Calculated properties

PBE predicts that GeO8SiZr2 in No. 82 has a volume of 10.4 Å³ per atom.

PBEsol gives Li2CuVS4 in P-42m a volume of 23.3 Å³ per atom.